La3ThAs4 in Cmmm by r²SCAN → ρ 6.79 g cm⁻³, formation energy ΔE$_{cp}$ relative to the most competing phases 2 meV/atom, atomisation energy per atom 5.46 eV per atom, electronic density of states at the Fermi level N(E$_{F}$) 0.26 per eV per atom
TiC (100) with a Ti$_{2}$GaN (0001) overlayer by r²SCAN+rVV10 → ideal work of separation (W$_{sep}$) 4.28 J/m², minimum atom–atom distance between film and substrate 2.18 Å, contact potential difference Φ(Ti$_{2}$GaN) − Φ(TiC) 0.312 eV
Fm-3m Al(111) on Pnma YCrO3(001) by r²SCAN+rVV10 (remark: this method failed a lab check: work of separation) → ideal work of separation (W$_{sep}$) 1.89 J/m²
ML PtTe$_{2}$ on a Nb (110) electrode by r²SCAN+rVV10 (remark: the sheet didn't stay whole) → work of adhesion W$_{adh}$ for rigid separation 2.02 J/m², interlayer distance 2.46 Å, contact work function 4.66 eV, vacuum-level shift ΔE$_{vac}$ upon sheet adsorption 0.00269 eV